Computed values

Formula & Symmetry & System & Theory & Computed band gap [eV] \\
\hline
AgCs3Br4 & Pm-3m, #221 & - & HSE06 hybrid DFT & 2.58 \\
TaV & Cmmm, #65 & - & HISS & 0.00 \\
CuScSe2 & C2/m, #12 & - & HSE06 hybrid DFT & 1.56 \\
HfZrSn2Se4Te4 & C2/m & - & HSE06+D3(BJ) & 0.00 \\
Ti2TaNbC4 & Pmmm & - & BEEF-vdW & 0.00 \\
MgHg2Zn3S6 & P3m1 & at 1.5 GPa & evGW0@r²SCAN & 2.01 \\
HfPdAgSn & F-43m & - & HISS & 0.00 \\
TaK2SCl5 & I4mm, #107 & lattice fixed to that of Rb2TaSCl5 & rev-vdW-DF2 & 2.09 \\